With r2SCAN, we obtain for AlC2P (P-4m2) (temperature: 300, grain: 20) a lattice thermal conductivity along c at 300 K by the Boltzmann equation in r2SCAN of 241.96 W/(m K).
Calculations on AlCl3 (R-3c) with r²SCAN, without spin-orbit coupling, over all directions yield a mean electron effective mass of 0.70 m_e.